Calculated properties

At the HSE06 on r2SCAN geometries level, an O atom (bonded to 1 In and 2 Ga; to 2 In and 2 Ga without the defect; 3.04 Å from the defect) at an O vacancy holding one H (charge -1; as H on metal; the missing O was bonded to 1 In, 1 Ga and 1 Zn; nearest metals In at 1.7 Å, Ga at 1.8 Å, Ga at 2.7 Å, Ga at 3.1 Å and In at 3.7 Å) in amorphous In-Ga-Zn oxide (In:Ga:Zn = 3:2:1) (remark: such values missed their lab check; a learned potential made the glass; metals trap two of the electrons, and in HSE06 such forms are almost never as stable as charge +1; includes a lasting rearrangement of the glass) shows a quadrupole coupling C_Q of ¹⁷O of 5.03 MHz.
At the r²SCAN level, an O atom (bonded to 1 In and 2 Ga; to 1 In and 3 Ga without the defect; 3.17 Å from the defect) at an O vacancy holding one H (charge -1; as H on metal; the missing O was bonded to 1 In, 1 Ga and 1 Zn; nearest metals In at 1.8 Å, Zn at 2.1 Å, Ga at 2.3 Å, In at 3.2 Å and In at 3.3 Å) in a-In–Ga–Zn–O with cation ratio In:Ga:Zn = 2:3:1 (remark: such values missed their lab check; a learned potential made the glass; it may ionize in a larger cell; metals trap two of the electrons, and in HSE06 such forms are almost never as stable as charge +1; includes a lasting rearrangement of the glass) shows a quadrupole coupling C_Q of ¹⁷O of 5.22 MHz and a field-gradient asymmetry η of 0.36.
At the LAK on r2SCAN geometries level, an O atom (bonded to 1 In and 3 Ga; 3.05 Å from the defect) at interstitial H (charge -1; as a hydroxyl; nearest metals Ga at 2.4 Å, Ga at 2.6 Å, Zn at 2.7 Å, Ga at 2.8 Å and In at 3.0 Å) in amorphous In-Ga-Zn oxide (In:Ga:Zn = 1:4:1) (remark: such values missed their lab check; a learned potential made the glass; it may ionize in a larger cell; metals trap two of the electrons, and in HSE06 such forms are almost never as stable as charge +1) shows a quadrupole coupling C_Q of ¹⁷O of 2.75 MHz.
According to r2SCAN with semicore states, an O atom (bonded to 2 Ga and 1 Zn at 1.83 to 2.05 Å) in a-GaZnO (Ga:Zn = 1:2) (defect-free, melt-quenched sample 5) (remark: such values missed their lab check; a learned potential made the glass) has a quadrupole coupling C_Q of ¹⁷O of 4.56 MHz.
At the LAK on r2SCAN geometries level, an O atom (bonded to 2 Ga and 1 Zn; 3.11 Å from the defect) at interstitial H (charge +1; as a hydroxyl; nearest metals Zn at 2.3 Å, Ga at 2.4 Å, Zn at 2.8 Å, Ga at 3.0 Å and Ga at 3.1 Å) in a-GaZnO (Ga:Zn = 2:1) (remark: such values missed their lab check; a learned potential made the glass) shows a quadrupole coupling C_Q of ¹⁷O of 4.97 MHz.
At the r²SCAN level, an O atom (of a hydroxyl; neighbours In at 2.16 Å (which has 5 O), In at 2.36 Å (7 O), In at 2.47 Å (6 O); H at 0.979 Å; 0.98 Å from the defect) at interstitial H (charge +1; as a hydroxyl; nearest metals In at 2.7 Å, In at 2.7 Å, In at 2.8 Å, In at 2.9 Å and In at 3.0 Å) in a-InGaO (In:Ga = 3:1) (remark: such values missed their lab check; a learned potential made the glass; includes a lasting rearrangement of the glass) shows a quadrupole coupling C_Q of ¹⁷O of -5.49 MHz and a field-gradient asymmetry η of 0.61.
At the r²SCAN level, an O atom (bonded to 1 In and 2 Ga; 3.24 Å from the defect) at interstitial H (charge -1; as H on metal; nearest metals Ga at 1.8 Å, In at 2.0 Å, In at 2.7 Å, Ga at 3.2 Å and In at 3.4 Å) in a-InGaO (In:Ga = 1:2) (remark: such values missed their lab check; a learned potential made the glass; usually not the lowest form at this charge) shows a quadrupole coupling C_Q of ¹⁷O of -5.24 MHz and a field-gradient asymmetry η of 0.89.
According to LAK on r2SCAN geometries, an O atom (bonded to 2 In, 1 Ga and 1 Zn; 3.30 Å from the defect) at interstitial H (charge +1; as a hydroxyl; nearest metals In at 2.7 Å, In at 2.8 Å, In at 3.0 Å, Ga at 3.2 Å and Ga at 3.3 Å) in amorphous InGaZnO4 of low density (5.53 g/cm³) (remark: such values missed their lab check; a learned potential made the glass; includes a lasting rearrangement of the glass; the sign means little, as η is near 1) has a quadrupole coupling C_Q of ¹⁷O of 3.13 MHz.